Simulation summary

* RuCoPdNi [Pmmm], +3% biaxial strain in the (001) plane, other dimensions held: PBEsol mean density of states in a window of roughly ±0.2 eV centred on EF 1.311 states/eV per atom, spin polarization near the Fermi level -28.68 %, largest single-site spin moment (m_max) 1.973 Bohr magnetons
* Zr₅CN₄ [C2/m], (001) in-plane biaxial strain of +3%: PBE mean density of states in a window of roughly ±0.2 eV centred on EF 0.306 states/eV per atom, E_strain 33.04 meV per atom, average in-plane normal stress (+ tensile, − compressive) 13.38 GPa